First-principles data

1. CTe2 in #60, +1.6% (001) biaxial strain, out-of-plane dimension fixed: GW (G0W0@r2SCAN) calculated band gap Eg 2.56 eV
2. CsRhS2 in #160: HSE calculated band gap Eg 2.23 eV
3. Cu2O in Fd-3m: r2SCAN+rVV10 calculated band gap Eg 1.25 eV [experiment: Cu2O (phase not stated): band gap = 2.1 eV (low temperature, from exciton series, optical absorption)]
4. NpBr3 in #176: HISS calculated band gap Eg 4.37 eV
5. TaTiSi3C5 in #8, ε_[001] = -1%, uniaxial: GGA-PBEsol calculated band gap Eg 0.00 eV
6. ScGe2SbTe5 in #156: GLLB-SC calculated band gap Eg 0.77 eV
7. SrPb2Se3 in Immm: LDA (VWN) calculated band gap Eg 1.25 eV
8. FeRh2S4 in #2, ε_[001] = +2%, uniaxial: GGA-PBEsol calculated band gap Eg 0.00 eV